crystal, system, functional, remark, shortest bond from adsorbate Si to surface W [Å], shortest bond from adsorbate H to surface W [Å], longest Si-H bond length within the adsorbate [Å], longest Si-Si bond length within the adsorbate [Å]
"SiH3SiHSiH3 adsorbed on the W-precovered (18.5 nm⁻²), Si-terminated (112) surface of tetragonal WSi2", slab area 1.24 × 10⁻¹⁴ cm² per cell, rev-vdW-DF2, an adsorbate has partly split; an adsorbed state may be short-lived; the layer is metastable, 2.55, 1.78, 1.81, 2.68